Computed values

According to BLYP, a sheet of HfSiTe (+2% biaxial strain in its plane) has an avg. in-plane σ2D (tension > 0) of 3.305 N/m.